Calculated properties

compound & space group & method & nearest-neighbour bond length d(Cu–F) [Å] & nearest-neighbour bond length d(Y–F) [Å] \\
\hline
YCuF$_{5}$ & C2/c & r²SCAN+U & 1.87 & 2.16 \\